ωB97X-D3(BJ) run on gaseous Pt(C2Me2)(CO)2⁻, doublet, anion of: (2-butyne)dicarbonylplatinum (remark: more diffuse functions might bind the anion more; the ion is at best metastable) finished: Hirshfeld charge on the Pt atom = 0.04 e, Hirshfeld charge on the 2-butyne ligand = -0.39 e, Hirshfeld charge on each carbonyl ligand = -0.33 e, Hirshfeld spin population on the Pt atom = 0.26, Hirshfeld spin population on the 2-butyne ligand = 0.09, Hirshfeld spin population on each carbonyl ligand = 0.33